Formula, Space group, Method, Result
P in Si(001) at +2% strain under As at Δμ = −0.33 eV, -, LDA, surface energy 0.819 J/m²; clearing potential -0.902 eV; mean surface stress 1.97 N/m; distance to a phase boundary 0.53 eV
silicon in germanium (001) strained by +2% and exposed to iodine at Δμ = −0.05 eV, -, r2SCAN, surface energy 0.343 J/m²; clearing potential -0.823 eV; mean surface stress -0.473 N/m; distance to a phase boundary 0.68 eV; segregation energy -0.123 eV
BaPd2Ga2, I4/mmm, "PBEsol, for its lowest face", surface energy 0.80 J/m²; work function 1.83 eV
tin in germanium (001) strained by −2% and exposed to chlorine at Δμ = −0.02 eV, -, r2SCAN, surface energy 0.253 J/m²; distance to a phase boundary 0.76 eV; segregation energy -0.322 eV